Simulation summary

LiMn2Ge (Fm-3m) by r²SCAN → modulus of elasticity in shear 38 GPa, Young modulus 95 GPa
Hf5Fe2Cu (P3m1) by r²SCAN → net magnetic moment μ 0.4 μB/atom